Calculated properties

formula; case; theory; remark; (0/-2) charge transition level above the VBM of monoclinic HfO2 [eV]; EC(m-HfO2) − E(0/-2) [eV]; (0/-2) charge transition level above the a-SiO2 VBM [eV]; EC − Et (0/-2, a-SiO2) [eV]
interstitial O near the interface of monoclinic HfO2(001) on amorphous SiO2; 5.2 Å into the amorphous SiO2 from interface 2, bonded to 1 O + 2 Si at charge +1, bonded to 2 Si at charge -2; HSE06; "one site in one model; the defect moves or rebonds away from this site; not converged with the cell's size; this method missed its lab check"; 2.42; 3.26; 3.02; 4.45